According to rev-vdW-DF2, Ti(CH3)2Cp adsorbed on Al-terminated Al3Ti(110) has a shortest bond from adsorbate Ti to surface Al of 2.88 Å, a shortest bond from adsorbate Ti to surface Ti of 2.95 Å, a shortest bond from adsorbate C to surface Al of 2.07 Å, a longest Ti-C bond length within the adsorbate of 2.52 Å and a longest C-C bond length within the adsorbate of 1.43 Å.
According to rev-vdW-DF2, Ti(CH3CH(CH2)CH3)(N(CH3)2)2Cl adsorbed on Al-terminated γ-TiAl(110) has a shortest bond from adsorbate Ti to surface Al of 2.78 Å, a shortest bond from adsorbate Ti to surface Ti of 2.79 Å, a shortest bond from adsorbate C to surface Al of 2.24 Å, a shortest bond from adsorbate N to surface Al of 1.95 Å, a shortest bond from adsorbate Cl to surface Al of 2.44 Å and a Ti-C bond length within the adsorbate of 2.25 Å.
At the vdW-DF2 level, TiCl₄ adsorbate on the clean (111) surface of aluminum (intact molecule, surface coverage 0.91 nm^-2) shows a shortest bond from adsorbate Ti to surface Al of 2.83 Å.